Simulation summary

At the r2SCAN meta-GGA level, strontium hafnium zirconium oxide (Sr2HfZrO6) [P4/m] (remark: doubtful: the cell and its end members may not have kept one structure) shows an energy relative to the composition-weighted average of SrZrO3 and SrHfO3 in their Pmc21 forms of 0.808 meV per atom.